{"formula": "CSi3", "sg": "P3m1", "xc": "DFT-PBE", "bulk modulus B0 [GPa]": 108}
{"formula": "Ba2RuTaO6", "sg": "Fm-3m", "xc": "DFT-PBEsol", "bulk modulus B0 [GPa]": 187}
{"formula": "lithium bismuthate", "sg": "R-3c", "xc": "SevenNet-l3i5 (machine-learned potential)", "bulk modulus B0 [GPa]": 96}
{"formula": "LiPtCu", "sg": "Imma", "xc": "DFT-PBEsol", "bulk modulus B0 [GPa]": 123}
{"formula": "Rb2Ba3Sr3", "sg": "R3m", "xc": "SevenNet-0 (machine-learned potential)", "bulk modulus B0 [GPa]": 17}
{"formula": "Hf2TiTaN4", "sg": "P2/m", "xc": "MACE-MPA-0 (machine-learned potential)", "bulk modulus B0 [GPa]": 282}
{"formula": "1T-TaS2", "sg": "P-3m1", "xc": "PBE+D3(BJ)", "bulk modulus B0 [GPa]": 51}
{"formula": "MgLuIn3Zn3", "sg": "P-4m2", "xc": "PET-OMat-S (machine-learned potential)", "bulk modulus B0 [GPa]": 49}